DFT results

Compound  System  Method  Remark  Co(3d) character of the attached electron's orbital at the anion's equilibrium geometry [%]  Co(4s) character of the attached electron's orbital at the anion's equilibrium geometry [%]  RMS radius of the excess-electron orbital in the relaxed anion [Å]
gaseous Co(iPr-amd)2  name: bis(N,N'-diisopropylacetamidinato)cobalt  ωB97M-V//ωB97X-D3(BJ)  the ion is at best metastable  84  10  1.2